Calculated properties

[r2SCAN meta-GGA] Al8Zn2Cr (C2/m): average chromium spin moment with its induced spin polarisation included = 2.67 μ_B
[r2SCAN+U] α-VO4Te (P21/c): average vanadium spin moment with its induced spin polarisation included = 1 μ_B
[r2SCAN meta-GGA] Ti2PdSn (I4/mmm): average titanium spin moment with its induced spin polarisation included = 1.08 μ_B
[r2SCAN meta-GGA] In2CrF4 (P2/m): average chromium spin moment with its induced spin polarisation included = 3.89 μ_B
[r2SCAN+U] MoBaF7 (P21/m): average molybdenum spin moment with its induced spin polarisation included = 1 μ_B
[r2SCAN meta-GGA] Ru2ZnSr6O12 (C2/m): average ruthenium spin moment with its induced spin polarisation included = 2.76 μ_B
[r2SCAN meta-GGA] Mn2Li3Cl8 (C2/m): average manganese spin moment with its induced spin polarisation included = 4.49 μ_B
[r2SCAN meta-GGA] ReIn6O12 (R-3): average rhenium spin moment with its induced spin polarisation included = 1 μ_B
[r2SCAN meta-GGA] RhZn2F8 (C2/m): average rhodium spin moment with its induced spin polarisation included = 1 μ_B
[r2SCAN meta-GGA] NiCu2GeS4 (C2): average nickel spin moment with its induced spin polarisation included = 1.88 μ_B
[r2SCAN+U] CoCeF6 (R-3m): average cobalt spin moment with its induced spin polarisation included = 3 μ_B
[r2SCAN meta-GGA] rhombohedral perovskite NiPrO3: average nickel spin moment with its induced spin polarisation included = 1 μ_B